Simulation summary

According to hybrid DFT (HSE06), interstitial Mo in diamond cubic Si (Fd-3m) (charge +1, spin 1/2, about C3v symmetry, nucleus: Si with 4 Si at 2.34 to 2.46 Å and 1 Mo at 2.44 Å, 2.44 Å from the atom with the most spin, mean of 3 alike) (remark: sensitive to the k-mesh; the isotropic part lacks core polarization) has an isotropic part of the ²⁹Si hyperfine tensor of 10.3 MHz and a ²⁹Si anisotropic hyperfine parameter b (with A∥ = a + 2b) of -1.55 MHz.